Calculated properties

rev-vdW-DF2 run on formation of MoOBr2* and Br* from MoOBr3* on the Mo/N-terminated β-Mo2N(001) slab (remark: this method missed its lab check) finished: activation barrier relative to the adsorbed reactant = 0.22 eV
LAK on r2SCAN geometries run on a-In–Ga–Zn–O with cation ratio In:Ga:Zn = 2:2:1, In atom (bonded to 6 O at 2.05 to 2.39 Å), defect-free, melt-quenched sample 3 (remark: such values missed their lab check, which had only other elements; a learned potential made the glass) finished: ¹¹⁵In NMR quadrupolar coupling parameter C_Q = 219 MHz